crystal; symmetry; case; method; electron work function [eV]
tetragonal Mg-Pd compound Mg5Pd; P4/mmm; (110) surface, thickness t = 9.1 Å; SG4; 3.74
hexagonal Co6ScGe4Si2; P6/mmm; (10-11) surface, thickness t = 7.4 Å; HSE06; 5.00
Nb-Co-Al compound Nb2CoAl3; -; thin (10-10)-oriented layer, approximately 13 Å thick, indexed in the unit cell of the ordered structure; optB88-vdW; 4.26
tetragonal Sc-Pd-Cu compound Sc2PdCu2; P4/mbm; (101) surface, thickness t = 12.3 Å; HSEsol; 3.22